AgSrTeF (P4/nmm) by r2SCAN meta-GGA => density 6.24 g/cm³, energy above competing phases -16 meV/atom, cohesive energy 4.11 eV/atom
UNiIr2 (P4/mmm) by r2SCAN meta-GGA => spin polarisation of the current, negative for the minority spin -17 %, lowest plasma frequency of any direction 2.79 eV, highest plasma frequency of any direction 3.38 eV, resistivity times mean free path 14.6 10⁻¹⁶ Ω m², resistivity times mean free path, along the best axis 13.6 10⁻¹⁶ Ω m², resistivity times mean free path, along the worst axis 17.1 10⁻¹⁶ Ω m²
Ti3V2Ge3 (P63/mcm), no spin by r2SCAN+rVV10 => density 6.46 g/cm³, cohesive energy 5.29 eV/atom, states at Fermi level 0.691 per eV per atom
Bi3AuSe2 (P-3m1) by r2SCAN+rVV10 => exfoliation energy 43.1 meV/Å²